First-principles data

When *NH₂ + *O → *NH + *OH on Ru(101̄1) is calculated with harmonic transition-state theory on r2SCAN+rVV10//rev-vdW-DF2 (remark: the same calculation in rev-vdW-DF2 missed its lab check on barriers; the barrier may be too low, as DFT didn't follow the whole path), the base-10 logarithm of the per-site forward rate constant in s⁻¹ at 200 °C and unit coverages is 3.9, the base-10 logarithm of the per-site forward rate constant in s⁻¹ at 300 °C and unit coverages is 5.4, the base-10 logarithm of the per-site forward rate constant in s⁻¹ at 400 °C and unit coverages is 6.5 and the log10 of the backward rate constant in site⁻¹ s⁻¹ at 300 °C and unit coverages is 3.7.